Computed values

the gas-phase dissociation RuCp(SiH3)(CO)2⁺ → RuCp(CO)2⁺ + SiH3 by ωB97M-V//ωB97X-D3(BJ) (remark: not checked against measurements) -> dissociation energy D_0 2.15 eV
gas-phase dissociative ionization e⁻ + CoCp(OH2) → CoCp + H2O⁺ + 2 e⁻ by B2GP-PLYP-D3(BJ)//ωB97X-D3(BJ) (remark: not checked against measurements) -> thermochemical threshold E$_{th}$(0 K) 13.34 eV
bare Ru(0001), band of the antisymmetric C-H stretch of CH3 bonded to C (2 modes per cell) at the reacting site after the step EtSH → SEt* + H* (EtSH dissociates at a bond to H), 1.0 nm² cell by rev-vdW-DF2 (remark: the product may have lower forms) -> average length of the stretching bonds 1.102 Å
O_i in a-InGaZnO$_4$ (quench rate 3 K/ps), charge -1, with O bonded to In at 2.17 Å, Zn at 2.20 Å, In at 2.28 Å by DFT-r2SCAN (remark: a learned potential made the glass) -> net atomic charge of that O from Bader analysis -0.92 e